Simulation summary

[DFT-HSE06] zinc-blende Si0.5Ge0.5 in F-43m, migration of the B interstitial, an ordered alloy, path: the lowest for long-range travel, charge +1 (remark: a rival form or path lies close; not checked against measurements): lowest principal value of the saddle's elastic dipole less the ground state's orientation average (positive if it expands the crystal) = -9.9 eV, middle principal value of the saddle's elastic dipole less the ground state's orientation average (positive if it expands the crystal) = -7.8 eV, highest principal value of the saddle's elastic dipole less the ground state's orientation average (positive if it expands the crystal) = 9.7 eV
[r2SCAN+rVV10//PBE0-D3(BJ)] the gas-phase reaction ZnCl2 → ZnCl + Cl: reaction enthalpy at 298 K = 426.7 kJ/mol
[DFT-r2SCAN] amorphous In-Ga-Zn oxide (In:Ga:Zn = 1:3:2), In atom (with a share of the trapped electrons; neighbours O at 2.06, 2.17, 2.24 and 2.43 Å; nearest metal Ga at 2.57 Å; 4.96 Å from the defect) at an O vacancy holding one H (charge -1; as H on metal; the missing O was bonded to 2 Ga and 1 Zn; nearest metals Zn at 1.9 Å, Ga at 2.0 Å, Ga at 2.7 Å, Ga at 3.2 Å and In at 3.4 Å) (remark: such values missed their lab check, which had only other elements; a learned potential made the glass; metals trap two of the electrons, and in HSE06 such forms are almost never as stable as charge +1): quadrupole coupling C_Q of ¹¹⁵In = 522 MHz, field-gradient asymmetry η = 0.73
[transition-state theory on rev-vdW-DF2//r2SCAN+rVV10] amorphous Si2N2O functionalized with NH2 at 1.7/nm², OH at 3.4/nm² and NH at 3.4/nm², reaction aniline → NHPh* + H* (by N-H scission, opening one of the surface's Si-N bonds), surface cell area 1.18 nm², p = 10 Pa (remark: this method missed its lab check on sticking probabilities; its edge-sharing tetrahedra may be unusually reactive; one patch of a glass that a learned potential made; the product can fall back, so it assumes a further step that takes 1 s; the slab has a lower form; with estimated vibrations): log10 of the net rate per site in s⁻¹, ignoring competing reactions (150 °C) = -10.8, log10 of the net rate per site in s⁻¹, ignoring competing reactions (250 °C) = -9.0, log10 of the net rate per site in s⁻¹, ignoring competing reactions (350 °C) = -8.8, log10 of the net rate per site in s⁻¹, ignoring competing reactions (450 °C) = -9.5